{"formula": "Ga2Al8P4SbAs5", "sg": "C2, No. 5", "xc": "PBEsol", "electron effective mass [m₀]": 0.33}
{"formula": "Bi2SO6", "sg": "C2/c, No. 15", "xc": "PBEsol", "electron effective mass [m₀]": 0.52}
{"formula": "HfSeH2", "sg": "R-3m, No. 166", "case": "sheet, 1 layer", "xc": "r²SCAN+rVV10", "electron effective mass [m₀]": 0.96}
{"formula": "SrCaGe4O10", "sg": "P1, No. 1", "xc": "PBEsol", "electron effective mass [m₀]": 0.33}
{"formula": "Mg2Ag4SnGeSe8", "sg": "C2, No. 5", "xc": "PBEsol", "remark": "doubtful: the gap is so narrow that the bands may be inverted", "electron effective mass [m₀]": 0.06}
{"formula": "Sr2MgSb2", "sg": "Cmc21, No. 36", "xc": "PBEsol", "electron effective mass [m₀]": 0.27}
{"formula": "Mg2Cd3STe4", "sg": "Cm, No. 8", "xc": "PBEsol", "electron effective mass [m₀]": 0.12}
{"formula": "FrOsF6", "sg": "R-3, No. 148", "xc": "PBEsol", "remark": "doubtful", "electron effective mass [m₀]": 5.66}
{"formula": "Ca2AsH", "sg": "P4/nmm", "xc": "r²SCAN+D3(BJ)", "electron effective mass [m₀]": 0.58}
{"formula": "SrAc2S2H4", "sg": "I4/mmm", "xc": "OFR2", "electron effective mass [m₀]": 0.84}
{"formula": "Cu3Sc2InO6", "sg": "C2/m, No. 12", "xc": "LAK", "electron effective mass [m₀]": 0.75}
{"formula": "K2NaH3Cl6", "sg": "C2/m", "xc": "TM", "electron effective mass [m₀]": 0.51}